ωB97M-V/SMD//B3LYP-D4 run on transition state in the aqueous cleavage of the Al-O bond of [C2H8AlO8]⁺ (SMILES O=C1[O][Al+:1](<-[OH2])(<-[OH2])(<-[OH2])(<-[OH2:2])[O]C1=O, between its mapped atoms) by water, 3 further explicit waters, in pure water, water exchange; at this point: Al-O breaks finished: Wiberg bond order between the central Al and the leaving O = 0.07, partial charge on the central Al from IAO population analysis = 1.55 e, charge of the departing O atom in the intrinsic atomic orbital basis = -0.74 e
r²SCAN+rVV10 run on Ca/Hf co-substituted wurtzite Al0.75Sc0.25N with cation-site fractions of 2.08% Ca and 2.08% Hf, stress-free, single Al34Sc12HfCaN48 special quasirandom structure, lowest-barrier path found without constraints for polarization reversal in 48 formula units finished: transition-state cell volume normalized per cation site = 23.21 Å3, c/a (TS) = 1.549, calculated band-gap energy (at the transition state) = 3.39 eV
r²SCAN molecular dynamics run on adsorbate-free W(100), one impact of a neutral 8 eV He atom, θ = 0° from the surface normal, impact parameter b = 0.70 Å (W, top layer) and 1.64 Å (W, depth 1.5 Å), T_slab = 0 K, depth = 0 at the topmost host atom, negative above (remark: one trajectory, not a mean) finished: slab kinetic energy at 0.7 fs = 0.00 eV, slab kinetic energy at 4 fs = 0.00 eV, slab kinetic energy at 7.3 fs = 0.00 eV, slab kinetic energy at 10.7 fs = 0.00 eV, slab kinetic energy at 13.8 fs = 0.07 eV, slab kinetic energy at 15.9 fs = 0.25 eV
PBEsol on r²SCAN geometries run on Mo_i in amorphous La2O3, E_F = E_CBM − E_g/2 (remark: not checked against measurements; a learned potential made the glass; this method may prefer other sites) finished: thermodynamically stable charge state = 5 e
harmonic transition-state theory on r²SCAN+rVV10//rev-vdW-DF2 run on the reaction Si(CH3)(OH)* → SiCH3* + OH* on Ru(0001) (remark: the same calculation in rev-vdW-DF2 missed its lab check on barriers) finished: log10(k_f/s⁻¹) at 200 °C = 5.2, log10(k_f/s⁻¹) at 300 °C = 6.6, log10(k_f/s⁻¹) at 400 °C = 7.5, lg(k_rev/s⁻¹) at 300 °C, site-normalised, unit coverages = 7.3
transition-state theory on r²SCAN+rVV10 run on amorphous Al2O3 with 7.2 OH per nm², reaction O-[C3H9Si]* + GaCl3 → O-GaCl2* + [C3H9Si]Cl at a full inhibitor layer of (dimethylamino)trimethylsilane (bound by SiMe3(NMe2) + H* → SiC3H9* + C2H7N; 2.7 per nm²), 1.11 nm² cell, gas at 10 Pa (remark: not checked against measurements; one patch of a glass that a learned potential made; the slab has a lower form; with estimated vibrations) finished: log10 of the net turnover frequency in s⁻¹ at 150 °C, neglecting competing reactions = -6.2, log10 of the net turnover frequency in s⁻¹ at 250 °C, neglecting competing reactions = -3.3, log10 of the net turnover frequency in s⁻¹ at 350 °C, neglecting competing reactions = -2.9
DD-r²SCAN run on α-quartz SiO2 (P3221), Mg on Si's site, in its lowest form at each charge (remark: not checked against measurements) finished: P_min (q = -2, E_F at VBM), lowest principal value of the elastic dipole tensor P_ij (P > 0 for expansion) = 0.6 eV, intermediate principal value of the elastic dipole tensor (positive = expansive) for charge state -2, Fermi level at the VBM = 1.3 eV, maximum eigenvalue of the elastic dipole tensor P_ij for q = -2 and E_F = E_VBM (positive = expansive) = 7.9 eV
HSE06 on r²SCAN geometries run on am-Ga2O3, O vacancy (charge +1; the missing O was bonded to 3 Ga; nearest metals Ga at 1.9 Å, Ga at 2.2 Å, Ga at 2.3 Å, Ga at 3.3 Å and Ga at 3.4 Å) (remark: not checked against measurements; a learned potential made the glass; this form is never the stable one in HSE06) finished: In, Ga and H hyperfine-induced ESR width (SD of the full spectrum about its centre) = 125.4 mT, rms EPR linewidth ΔB_rms (whole pattern, In, Ga and H hyperfine structure, top-contributing nucleus left out) = 2.4 mT, spin participation ratio (as a fraction of a cell of about 180 atoms) = 0.019
rev-vdW-DF2 run on CH3C(ads) on Mo(110) finished: adsorbate net charge from Bader charge analysis = -0.87 e, adsorption-induced work function change at a coverage of one adsorbate per 1.12 nm² = -0.21 eV, highest-frequency harmonic mode of the adsorbate = 2963 cm-1
r²SCAN run on indium gallium oxide (amorphous, 3 In per 1 Ga), O atom (bonded to 3 In at 2.04 to 2.13 Å), sample 3, generated by quenching, no defect introduced (remark: such values missed their lab check; a learned potential made the glass) finished: electric quadrupole coupling constant C_Q of the O-17 nucleus = 5.73 MHz, electric-field-gradient (EFG) asymmetry η = 0.39
B2GP-PLYP-D3(BJ)//ωB97X-D3(BJ) run on gas-phase dissociative electron attachment e⁻ + CoCp(PH3) → Co(PH3) + Cp⁻ (remark: not checked against measurements; a ground state's spin is unsure) finished: reaction threshold energy from thermochemistry at 0 K = 2.24 eV
binary-encounter-Bethe (BEB) theory on Hartree-Fock orbitals with an ωB97M-V threshold run on gaseous OMCTS, name: octamethylcyclotetrasiloxane finished: total electron ionization (EI) cross-section maximum = 38.4 Å²
r²SCAN run on La2B3Br (P-6m2), r2SCAN-optimized geometry finished: average Fermi velocity = 2.47 ×10⁵ m/s
LAK on r²SCAN geometries run on gallium zinc oxide (amorphous, 2 Ga per 1 Zn), Ga atom (bonded to 4 O; 3.20 Å from the defect) at an O vacancy holding one H (charge +1; as H on metal; the missing O was bonded to 3 Ga; nearest metals Ga at 1.8 Å, Ga at 2.0 Å, Ga at 2.3 Å, Zn at 3.2 Å and Ga at 3.3 Å) (remark: such values missed their lab check; a learned potential made the glass) finished: ⁷¹Ga quadrupolar coupling constant C_Q = 18.2 MHz
ωB97M-V//ωB97X-D3(BJ) run on gaseous GeOF2, name: difluorooxogermanium finished: energy change of the cation on relaxation from the neutral geometry = -0.48 eV, energy of the relaxed anion relative to the anion at the neutral geometry = -1.40 eV
RPBE//rev-vdW-DF2 run on dissociation of adsorbed CH3CO into adsorbed CH3C and O on the Al/Co-terminated CoAl(110) surface (remark: not checked against measurements) finished: surface reaction energy ΔE, each adsorbate in its own cell = -0.72 eV
HSE06 on r²SCAN geometries run on In-Ga-Zn oxide (amorphous, 5:1:3 metal atomic ratio), In atom (bonded to 5 O at 2.12 to 2.19 Å), sample 1, generated by quenching, no defect introduced (remark: such values missed their lab check, which had only other elements; a learned potential made the glass) finished: QCC C_Q for In-115 = -197 MHz
PBEsol on r²SCAN geometries run on ZnSe (F-43m), interstitial copper at a coherent (111) twin boundary, ortho-twin, in the +1 charge state (remark: not checked against measurements) finished: minimum segregation energy over sites in the planar fault, for the side of the polar fault on which the defect has the lower energy, negative if bound to the fault = -0.001 eV, minimum segregation energy over sites near the planar fault, for the side of the polar fault on which the defect has the lower energy, negative if bound to the fault = -0.004 eV
HSE06 run on C on Si's site near the interface of SiO2 on the polar faces of 4H-SiC, 1.4 Å into the 4H-SiC from interface 2, the C face, (000-1), of 4H-SiC against SiO2, at a site bonded to 4 C (remark: one site in one model; one charge is only metastable; includes a wider rearrangement of the stack; this method missed its lab check; includes rebonding) finished: ΔQ (0/-2) = 9.9 amu^½ Å
LAK + Boltzmann transport with a constant mean free path run on YB6 (Pm-3m), r2SCAN-optimized geometry (remark: the same calculation in r2SCAN missed its lab check) finished: n_H(295 K) from the magnitude of the mean Hall coefficient = 2.96 ×10²² cm⁻³, 295 K Hall mobility per nm of MFP = 1.36 cm²/Vs
transition-state theory on r²SCAN+rVV10 run on phosphosilicate glass (P/Si molar ratio 0.125, simulated as Si32P4O74), one triplet O2 molecule, bottleneck of one supercell, Si9P1O10 ring, centered 2.18 Å from the nearest atom of the pristine host, shortest guest–host distance 2.55 Å for O···O (remark: not checked against measurements; the glass is a bond-switching model; the search can miss sites where the gas takes an electron or reacts; uncertain by an order of magnitude or more; a real film may be far more permeable) finished: log10 of that cell's dilute-gas permeability in mol/(m s Pa) at 25 °C = -25.4, log10 of that cell's dilute-gas permeability in mol/(m s Pa) at 200 °C = -21.7, log10 of that cell's dilute-gas permeability in mol/(m s Pa) at 400 °C = -19.8, log10 of that cell's dilute-gas permeability in mol/(m s Pa) at 900 °C = -17.7
r²SCAN+rVV10 run on wurtzite GaN with 8.33% B on the cation sublattice, (0001) film under -3% biaxial strain, one quasirandom Ga44B4N48 supercell, lowest of the unconstrained polarization-reversal paths found, 48 f.u. reversed finished: transition-state cell volume normalized per cation site = 21.16 Å3, c/a (TS) = 1.755, calculated band-gap energy (at the transition state) = 2.46 eV
a collision-limit estimate on PBE0-D3(BJ) run on the gas-phase reaction Hf(NMe2)3 → Hf(NMe2)2 + NMe2 (remark: not checked against measurements) finished: common logarithm of an upper bound on the high-pressure-limit rate constant in s⁻¹ at 200 °C = -20.3, common logarithm of an upper bound on the high-pressure-limit rate constant in s⁻¹ at 300 °C = -13.4, common logarithm of an upper bound on the high-pressure-limit rate constant in s⁻¹ at 400 °C = -8.6
r²SCAN run on diamond-cubic Ge (Fd-3m), P_Ge center, at the measured lattice, charge +1, Td symmetry, atom: the defect's P, with 4 Ge as neighbours finished: Einstein wavenumber ν̃_E in the stiffest direction with the remaining atoms held fixed = 308 cm-1, single-atom vibrational frequency along the axis of intermediate stiffness with all other atoms frozen = 308 cm-1, lowest vibrational wavenumber from the single-atom partial Hessian (all other atoms frozen) = 308 cm-1